Simulation summary

WSeS (space group P-3m1); r²SCAN+rVV10 shifted to the HSE06 gap; ordinary-ray index of refraction at a wavelength of 589 nm 4.54; index of refraction along c at a wavelength of 589 nm 3.16
C<sub>22</sub>H<sub>8</sub>F<sub>14</sub>N<sub>2</sub>O<sub>4</sub> (space group #2); r²SCAN+rVV10 shifted to the HSE06 gap; refractive index at 589 nm in a direction 48° from the a axis 1.48; refractive index at 589 nm at 27° to the c axis 1.99; n (λ = 589 nm, E at 45° to b) 2.09